Computed values

crystal & symmetry & system & theory & remark & surface energy [J/m2] & observed \\
\hline
NiCu3 & Pmmn & (001) surface, 17.2 Å film & rev-vdW-DF2 & doubtful: it includes the strain energy of another functional's geometry & 1.73 & - \\
CsRb$_{2}$LaF$_{6}$ & C2/m & (010) surface plane, 10.5 Å film & r2SCAN+SOC & doubtful: it includes the strain energy of another functional's geometry & 0.24 & - \\
Ti$_{4}$AlSiN$_{2}$ & P$\bar{6}$m2 & (11$\bar{2}$0) surface plane, 4.4 Å film & DFT (r2SCAN) & - & 2.26 & - \\
Mg5VRh6 & Cmmm & (010) surface, 12.9 Å film & vdW-DF-C09 & doubtful: it includes the strain energy of another functional's geometry & 1.79 & - \\
tetragonal CeC$_{2}$ & - & (110) surface plane, 15.7 Å film & DFT (PBEsol) & - & 0.84 & - \\
LaTl$_{5}$Te$_{4}$ & C2/m & (010) surface plane, 9.2 Å film & N12 & doubtful: it includes the strain energy of another functional's geometry & 0.22 & - \\
UFeSi & Pnma & (010) surface, 7.7 Å film & DFT (PBEsol) & - & 1.98 & - \\
Sc$_{2}$GeTe & P6$_{3}$/mmc & (11$\bar{2}$0) surface plane, 4.0 Å film & MS-PBEl & doubtful: it includes the strain energy of another functional's geometry & 0.87 & - \\
Ti3NiS6 & R-3 & (11-20) surface, 11.5 Å film & PET-OMat-S (machine-learned potential) & - & 0.50 & - \\
Tl2HSBr & P21/m & (100) surface, 12.0 Å film & hybrid DFT (HSE06) & - & 0.06 & - \\
ZrNb$_{2}$N & P4/nmm & (100) surface plane, 8.2 Å film & hybrid DFT (HSE06) & doubtful: it includes the strain energy of another functional's geometry & 2.43 & - \\
stishovite (SiO2) & P42/mnm & (100) surface, 4.2 Å film & BKS (force field) & - & 2.90 & SiO2 (amorphous): mean surface energy 0.26 J/m² (296 K, total surface energy, anhydrous, heat of solution) \\